According to transition-state theory on ωB97M-V//r2SCAN+rVV10, the reaction C5H13O3Si* + H2 → C5H14O3Si + H* at a full inhibitor layer of trimethoxy(propyl)silane (bound by Si(nPr)(OMe)3 + H* → SiC5H13O2* + CH4O; 2.5 per nm²) on a-HfO2 slab with 6.7 surface OH per nm² (A = 1.19 nm², P = 10 Pa) (remark: r2SCAN+rVV10 missed its lab check on layers' densities and losses; one patch of a glass that a learned potential made; the reference surface relaxed to a lower form; with estimated vibrations) has a Arrhenius activation energy of desorption of the gaseous product (250 °C) of 1.04 eV and a log10 of the rate constant of desorption of the gaseous product in s⁻¹ (250 °C) of 11.4.
According to RPBE, single-crystal copper with (110) surface orientation has a work function of 4.18 eV.
At the B2GP-PLYP-D3(BJ)//ωB97X-D3(BJ) level, the gas-phase dissociative ionization e⁻ + Si(nBu)F2 → Si(nBu)F + F⁺ + 2 e⁻ (remark: not checked against measurements) shows a thermochemical threshold energy at 0 K of 22.59 eV.
According to r2SCAN+rVV10, the reaction HfCp2Cl2 → HfC10H8Cl* + H* + H* + Cl* (in which further bonds part too; HfCp2Cl2 = dichlorobis(cyclopentadienyl)hafnium) on bare W(110) (1.13 nm² cell) (remark: this method missed its lab check on barriers; other bonds change too; the saddle covers only part of the step; the saddle may be that of another motion) has a transition-state energy (relative to the separated reactants) of -2.33 eV and a largest barrier from a minimum on the path itself of 2.47 eV.
According to ωB97M-V/SMD//B3LYP-D4 with no outer waters, the [Ru(NH3)(H2O)5]⁴⁺ ion in water (octahedral triplet, two unpaired electrons) has a HOMO energy of -13.105 eV, a LUMO energy (may be a diffuse state) of -3.949 eV, a continuum solvation energy of -3456.6 kJ/mol and a dipole moment (about the center of mass) of 1.40 D.
At the RPBE//rev-vdW-DF2 level, B20 PtAl shows a harmonic enthalpy of formation at 298 K of -1.022 eV/atom.
At the rev-vdW-DF2 level, bond scission in SiHF* yielding SiF* + H* on hexagonal MoSi2(10-11) terminated by Si atoms (remark: not checked against measurements) shows a reaction energy (each species adsorbed separately) of -0.44 eV.
According to r2SCAN on rescaled PBEsol geometries, a suspended 0.56 nm diameter [10-10]-oriented nanowire of Co (P63/mmc) (10 atoms per unit cell, T = 300 K, transport along the wire axis) (remark: not checked against measurements; a lower magnetic state may have been missed) has a ballistic conductance (Fermi level shifted by -0.2 eV) of 3.56 G₀, a ballistic conductance (Fermi level shifted by -0.1 eV) of 4.23 G₀, a ballistic conductance (Fermi level shifted by +0.1 eV) of 4.23 G₀ and a ballistic conductance (Fermi level shifted by +0.2 eV) of 4.68 G₀.
At the PBEsol on HSE06 geometries level, interstitial O complexed with interstitial H in InGaZnO4 (P2/m) (Ga and Zn ordered in rows, charge 0, spin 1/2, about C1 symmetry, nucleus: H with 1 O at 0.97 Å, part of the defect, 2.7 Å from the atom with the most spin) (remark: this charge is never the stable one) shows an isotropic ¹H hyperfine coupling a of -9.46 MHz, an axial ¹H hyperfine coupling b (A∥ = a + 2b) of 8.74 MHz and a net spin on the atom (in its Voronoi cell) of 0.007 electrons.
At the LAK on r2SCAN geometries level, a Ga atom (bonded to 4 O; to 5 O without the defect; 2.14 Å from the defect) at an O vacancy (charge +2; the missing O was bonded to 4 Ga; nearest metals Ga at 1.9 Å, Ga at 2.1 Å, Ga at 2.2 Å, Ga at 2.4 Å and Ga at 3.6 Å) in non-crystalline Ga-Zn oxide of metal composition Ga:Zn = 5:1 (remark: such values missed their lab check; a learned potential made the glass) shows a quadrupole coupling C_Q of ⁷¹Ga of 14.4 MHz.
According to HSE06 (partly with r2SCAN force constants) + T-matrix and Boltzmann transport, interstitial H in B3 AlSb (charge state -1, free-carrier scattering neglected) (remark: the same calculation in r2SCAN missed its lab check on dopants that give free carriers; the defect's scattering is probably a little low; rough, as an atom is too loosely held to be harmonic) has a lattice thermal conductivity at 300 K (1e17 defects/cm³) of 68.4 W/(m K), a lattice thermal conductivity at 300 K (1e18 defects/cm³) of 66.6 W/(m K), a lattice thermal conductivity at 300 K (1e19 defects/cm³) of 54.8 W/(m K), a lattice thermal conductivity at 300 K (1e20 defects/cm³) of 27.7 W/(m K) and a lattice thermal conductivity at 300 K (1e21 defects/cm³) of 11.0 W/(m K).
According to r2SCAN, O vacancy near the amorphous Al2O3/amorphous InGaZn4O7 interface (z = 5.1 Å into a-Al2O3 (z = 0 at interface 2), bonding neighbors: 3 Al, E_F = 0 at the a-InGaZn4O7 VBM, O2 molecules as chemical potential reference) (remark: one site in one model; not checked against measurements) has a formation energy (charge +1) of 3.48 eV and a formation energy (charge 0) of 6.13 eV.
According to HSE06, Fe at the Zr position in baddeleyite (ZrO2) (charge -1, spin 5/2, about C1 symmetry, nucleus: O with 3 Zr at 2.13 to 2.24 Å and 1 Fe at 2.17 Å, 2.17 Å from the atom with the most spin) has a net p spin on the atom (in its PAW sphere) of 0.061 electrons.
According to r2SCAN+rVV10, a surface Ru atom (bonded to 9 Ru, and to O of the adsorbate; 1.2 Å below the adsorbate-free surface's top heavy atom) beside intact adsorbed tBuOH on O(2×2)/Ru(0001) surface with hcp-site O at 1/4 ML coverage (surface coverage 0.99 nm⁻²) has a shortest bond length Ru-Ru of 2.58 Å, a longest bond length Ru-Ru of 2.72 Å and a bond length Ru-O (to the adsorbate) of 2.23 Å.
According to DD-r2SCAN, Os at the Ga position in hexagonal GaN (spin-polarized, total moment 0 μB at charge state +1 and 1 μB at charge state 0) (remark: such barriers missed their lab check, and real ones can be far lower) has a classical capture barrier from the configuration-coordinate curves (electron capture at charge +1) of 0.00 eV, a Marcus capture barrier (electron capture at charge +1) of 0.00 eV, a classical capture barrier from the configuration-coordinate curves (hole capture at charge 0) of 2.34 eV and a Marcus capture barrier (hole capture at charge 0) of 2.16 eV.
According to LAK on r2SCAN geometries, Pb-doped SnO2 (P42/mnm, 4.17% of Sn sites substituted, 1.1×10²¹ cm⁻³) (non-SOC calculation, ordered array of neutral impurities, host at its undoped r2SCAN lattice constants) (remark: not checked against measurements) has a shift of the valence band edge on doping (aligned at the host's cores) of -0.013 eV, a spectral weight kept by the valence band edge of 100 %, a share of the valence band edge on Pb of 0.0 %, a shift of the conduction band edge on doping (aligned at the host's cores) of -0.152 eV, a spectral weight kept by the conduction band edge of 95 % and a share of the conduction band edge on Pb of 8.4 %.